Simulation summary

Q: What does r2SCAN+U give for BiCu3Co4O12 (Im-3)?
A: The net moment is 0.00 μB/atom.

Q: What does r2SCAN+U give for Rb2CuCoCl6 (C2/m)?
A: The net moment is 0.20 μB/atom.

Q: What does r2SCAN+rVV10 give for GdI2Cl (C2/m)?
A: The net moment is 0.00 μB/atom.

Task: estimate the r2SCAN+U+rVV10 result for NaFeCl5 (C2/c).
Answer: net moment 0.00 μB/atom

Task: estimate the r²SCAN result for La2FeAl3 (P6_3/mmc).
Answer: net moment 0.00 μB/atom

Q: What does r²SCAN give for Ti4Fe3Cu (P4/mmm)?
A: The net moment is 0.05 μB/atom.

Task: estimate the r²SCAN result for Nb3V2Ru (Cmmm).
Answer: net moment 0.00 μB/atom

Q: What does r2SCAN+U give for betaII-Li2MnSiO4?
A: The net moment is 0.00 μB/atom.

Q: What does r²SCAN give for Sc2CuSb (Amm2)?
A: The net moment is 0.17 μB/atom.

Measurements on UIrGa (P-62m) find a saturation moment per atom of 0.333 μB (Fe2P type, polycrystal, 4.2 K, spontaneous moment).
Task: estimate the r²SCAN result for UIrGa (P-62m).
Answer: net moment 0.00 μB/atom

Q: What does r²SCAN give for Ba8AgGa2 (C2/m)?
A: The net moment is 0.02 μB/atom.

Task: estimate the r2SCAN+rVV10 result for FrYbS2 (R-3m).
Answer: net moment 0.00 μB/atom